{"compound": "interstitial O at the coincidence interface of RhAl(110) with O-terminated α-quartz SiO2(0001)", "system": "one solute atom per 1.25 nm², matched at 10:6 surface cells, rotated by 0°, SiO2 strained by 0.9% and -1.1%", "method": "RPBE", "remark": "not checked against measurements; an idealized interface, with no sites tried inside the SiO2; the partner has distorted", "most negative segregation energy from an interstitial site in bulk RhAl (negative if segregation is favoured) [eV]": -2.45}
{"compound": "interstitial F at the Σ3 (112)[1-10] symmetric tilt grain boundary in CsCl-type RhAl", "system": "one solute atom per 0.87 nm²", "method": "DFT (r2SCAN)", "remark": "not checked against measurements", "most negative segregation energy from an interstitial site in bulk RhAl (negative if segregation is favoured) [eV]": -1.61}